* ZrTa3AlSn intermetallic (Aem2, orthorhombic), superlattice with 1/1 periodicity: LAK (remark: doubtful: it includes the strain energy of another functional's geometry) E_f 0.0 eV per atom
* In3AgSbAsSe2 (Pm, monoclinic), superlattice with 2/2 periodicity: DFT-PBEsol E_f -0.2 eV per atom
* iron cobalt aluminum silicide Fe2Co2Al3Si (P4mm, tetragonal), superlattice with 2/2 periodicity: DFT-PBEsol E_f -0.6 eV per atom
* Ag2Pt intermetallic (P-3m1, trigonal): DFT (LDA) E_f 0.0 eV per atom